DFT results

Calculations on a Ga atom (bonded to 5 O; 3.44 Å from the defect) at an O vacancy (charge 0; the missing O was bonded to 1 In and 2 Ga; nearest metals Ga at 1.7 Å, In at 1.9 Å, Ga at 2.4 Å, In at 3.3 Å and Ga at 3.4 Å) in melt-quenched amorphous InGaZnO4 (quench rate 3 K/ps) with r2SCAN (remark: such values missed their lab check; a learned potential made the glass) yield a ⁷¹Ga QCC (C_Q) of -9.5 MHz and an electric field gradient asymmetry parameter of 0.77.